According to r²SCAN ΔSCF on r²SCAN+rVV10 geometries, a C atom (in C6H17HfN2O; bonded to 2 H, N and C; one of 2 alike) of the adsorbed product of the step O-Hf(NEtMe)3* + H2O → O-Hf(NEtMe)2(OH)* + HNEtMe (earlier: Hf(NEtMe)4 binds at O-H and loses NEtMe as HNEtMe) on hydroxylated (001) surface of monoclinic ZrO₂ with 7.5 bridging OH groups per nm² (areal coverage of 0.93 per square nanometer) (remark: its lab check passed, but had no case like this; the product may have lower forms) has a core-level C 1s binding energy (from the vacuum level of the adsorbate-free surface, calibrated to one measured line) of 290.22 eV. According to PBEsol on r²SCAN+rVV10 geometries, a freestanding (001)-oriented monoclinic ZrO₂ (P21/c) thin film with a thickness of 6 cation layers (bare 2×1 supercell of 54 Å² with 1 Si substituting for Zr, dopants in the surface cation layer) (remark: not checked against measurements) has a solution energy (taking up α-cristobalite and giving off monoclinic ZrO2) of -0.702 eV per Si and a change on doping in the vacuum-level step (face near the dopants minus far face) of -0.21 eV. According to r²SCAN with HSE06 band edges, K on Nb's site in B-Nb2O5 [C2/c] (remark: the host's gap is unsure; the carriers probably lie mostly on the host's atoms) has a transition level above valence band (-1/-2) of 1.92 eV, a transition level below conduction band (-1/-2) of 2.14 eV, a transition level above valence band (-2/-4) of 2.10 eV and a transition level below conduction band (-2/-4) of 1.96 eV. According to ωB97M-V//r²SCAN+rVV10, the reaction CH3* + H* → CH4(g) (recombinative desorption) at two bonded surface atoms (Ga-CH3 and P-H) on otherwise clean GaAs(110) (1.35 nm² cell) (remark: not checked against measurements) has a reaction energy (to the separated products) of 0.24 eV, a reaction energy (to the adsorbed products, before desorption) of 0.02 eV and a desorption energy of the gaseous product of 0.22 eV.